DFT results

- the aqueous cleavage of the Si-N bond of Si(OSiH3)2(NH2)-NHSiH3 (a cluster model of silicon oxynitride) by H2F3⁻, 3 further explicit waters, etchant at 1 mol/L, a second alternative to the lowest path found, associative path: PBE0-D3(BJ)/SMD//B3LYP-D4 (remark: this method missed its lab check; ωB97M-V's Si-N barriers are far below those from measured etch rates) Gibbs free energy barrier at 25 °C (largest rise from the reactants or any preceding minimum) 44.1 kJ/mol
- Si-O hydrolysis step in acidic wet etching of low-k OSG (modeled by the Si(OSiH3)2(CH3)-OSiH3 cluster) with aqueous H3O⁺, extra explicit waters: 3, etchant: 1 M, mechanism: associative, path: alternative to the lowest found: ωB97M-V/SMD//B3LYP-D4 (remark: this method missed its lab check; probably too high, as the hydronium must stay beside the bond) Gibbs free energy barrier at 25 °C (largest rise from the reactants or any preceding minimum) 99.2 kJ/mol
- attack of HF2⁻ on Si(OH)3-CH2Si(OH)3 (a cluster representing SiC or SiCO) with Si–C cleavage in water, with 3 extra explicit water molecules and 1 M etchant, via an associative route: ωB97M-V/SMD//B3LYP-D4 (remark: this method missed its lab check) Gibbs free energy barrier at 25 °C (largest rise from the reactants or any preceding minimum) 137.8 kJ/mol, log10 of the Eyring rate constant per bond (s⁻¹) at 25 °C and 1 M etchant -11.3, log10 k_Eyring (second order, per bond, k in L mol⁻¹ s⁻¹, dilute limit, 25 °C) -11.3
- NbO(OH)2-NHNbO(OH)2 + H3PO4 reaction in water (Nb–N cleavage, cluster model of an oxidized Nb nitride surface), 3 additional explicit H₂O, etchant at 1 mol L⁻¹, path starting with binding of the new group at the metal center: ωB97M-V/C-PCM//B3LYP-D4 (remark: this method missed its lab check; the metal has fewer neighbors than in many solids, so may react far more easily than its film; the metal may hold too few waters; ωB97M-V's barriers on metals are below measured ones; forms with a further bridge, which can be much lower, were left out) Gibbs free energy barrier at 25 °C (largest rise from the reactants or any preceding minimum) 29.3 kJ/mol, log10 of the Eyring rate constant per bond (s⁻¹) at 25 °C and 1 M etchant 7.7
- reaction of H3O⁺(aq) with the SiO2 model cluster Si(OH)F2-OSiH3 that hydrolyzes the Si–O bond, with 2 extra explicit water molecules and 1 M etchant, via an associative route: PBE0-D3(BJ)/SMD//B3LYP-D4 (remark: this method missed its lab check; probably too high, as the hydronium must stay beside the bond) Gibbs free energy barrier at 25 °C (largest rise from the reactants or any preceding minimum) 75.9 kJ/mol, log10 of the Eyring rate constant per bond (s⁻¹) at 25 °C and 1 M etchant -0.5
- aqueous cleavage of the Si-Sb bond of SiH2(OH)-SbH2 (a cluster model of antimony-doped silicon) by HF with H3O⁺, 3 additional explicit water molecules, 1 M preassociated etchant, alternative associative pathway, not the lowest path found: ωB97M-V/SMD//B3LYP-D4 (remark: this method missed its lab check) Gibbs free energy barrier at 25 °C (largest rise from the reactants or any preceding minimum) 76.7 kJ/mol
- Si-Si bond of the SiGe cluster model Si(OH)3-Si(GeH3)3 undergoing oxidation by HO2⁻ in aqueous solution, reactants plus 3 explicit H2O, etchant conc. 1 M, multistep oxidative route: PBE0-D3(BJ)/SMD//B3LYP-D4 (remark: this method missed its lab check) Gibbs free energy barrier at 25 °C (largest rise from the reactants or any preceding minimum) 47.8 kJ/mol, log10 of the Eyring rate constant per bond (s⁻¹) at 25 °C and 1 M etchant 4.4
- oxidation of the Si–Ge bond in SiH2(OH)-GeH3 (a cluster model of SiGe) by aqueous H2O2 in the presence of HF, 3 more explicit waters, c(etchant) = 1 mol/L, etchant preassembled, oxidation in multiple steps: PBE0-D3(BJ)/SMD//B3LYP-D4 (remark: this method missed its lab check; ωB97M-V's barriers for Ge and SiGe are far above those from measured etch rates) Gibbs free energy barrier at 25 °C (largest rise from the reactants or any preceding minimum) 77.6 kJ/mol, log10(k_Eyring/s⁻¹) per bond at 25 °C with 1 mol/L pre-associated etchant -0.8
- aqueous-phase scission of the Si-O linkage by F⁻ in the Si(CH3)(OH)2-OSiH3 cluster representing a low-κ organosilicate dielectric, with 2 extra explicit water molecules and 1 M etchant, via an associative route: PBE0-D3(BJ)/SMD//B3LYP-D4 (remark: this method missed its lab check) Gibbs free energy barrier at 25 °C (largest rise from the reactants or any preceding minimum) 52.1 kJ/mol, log10 of the Eyring rate constant per bond (s⁻¹) at 25 °C and 1 M etchant 3.7
- Si-O hydrolysis step in acidic wet etching of low-k OSG (modeled by the Si(CH3)(OH)2-OH cluster) with aqueous H3O⁺, with 3 extra explicit water molecules and 1 M etchant, via an associative route: ωB97M-V/SMD//B3LYP-D4 (remark: this method missed its lab check; probably too high, as the hydronium must stay beside the bond) Gibbs free energy barrier at 25 °C (largest rise from the reactants or any preceding minimum) 76.5 kJ/mol, log10 of the Eyring rate constant per bond (s⁻¹) at 25 °C and 1 M etchant -0.6, log10 k_Eyring (second order, per bond, k in L mol⁻¹ s⁻¹, dilute limit, 25 °C) -0.6
- water attack on the Si-O linkage in the Si(OSiH3)3-OH cluster (a model of SiO2), assisted by acetic acid, in aqueous solution, with 3 extra explicit water molecules and 1 M etchant, via an associative route: r2SCAN-D4/SMD//B3LYP-D4 (remark: this method missed its lab check) Gibbs free energy barrier at 25 °C (largest rise from the reactants or any preceding minimum) 57.8 kJ/mol, log10 of the Eyring rate constant per bond (s⁻¹) at 25 °C and 1 M etchant 2.7
- the aqueous cleavage of the Ge-H bond of Ge(GeH3)(SiH3)2-H (a cluster model of SiGe) by HF, 3 further explicit waters, etchant at 1 mol/L, direct path with no adduct: PBE0-D3(BJ)/SMD//B3LYP-D4 (remark: this method missed its lab check; ωB97M-V's barriers for Ge and SiGe are far above those from measured etch rates) Gibbs free energy barrier at 25 °C (largest rise from the reactants or any preceding minimum) 146.2 kJ/mol, log10 of the Eyring rate constant per bond (s⁻¹) at 25 °C and 1 M etchant -12.8